When the (110) facet of Ni2Pt9CuZn3Al [P4/mmm] is calculated with r2SCAN, the surface formation energy is 1.9 J m-2. When Y2Be2O5 [C2/c] is calculated with r2SCAN, the incompressibility is 164 GPa.